V$_2$OSe$_2$ (I4/mmm) by r2SCAN+rVV10 => maximum local magnetic moment 1.25 μB, μ$_{0M}$ 0.00 T, absolute spin polarisation at the Fermi level 0.0 %, energy of the lowest non-ferromagnetic order relative to the ferromagnetic state -36 meV per magnetic atom